DFT results

- CaNbO4 (space group P21/c): HSEsol formation energy -2.8 eV per atom
- CaTlBi2(201) surface (space group P4/mmm, #123): r²SCAN+rVV10 work function 3.8 eV
- NiPd2Te2 (space group Ibam): r2SCAN net magnetic moment 0.0 μB per atom
- GeRu3O8 (space group Immm, #71): r2SCAN bulk modulus 257 GPa
- γ-TaON, copper in an interstitial position: the study of a defect (r²SCAN, against HSE06's band edges) defect's formation energy in mid-gap, under the growth that favours it 0.53 eV, interstitial's formation energy in mid-gap, from its element 0.53 eV
- Zr5C3N2 (space group R-3m, #166): r²SCAN+rVV10 bulk modulus 247 GPa
- CrVMoO7 (space group P-1, #2): a search for hops corrected in HSE06 (with a learned potential, which alone relaxed some or all structures) migration barrier for interstitial Cu along the easiest path, by HSE06 1.421 eV
- HfTaSe (space group P4/nmm, #129): rev-vdW-DF2 net magnetic moment 0.0 μB per atom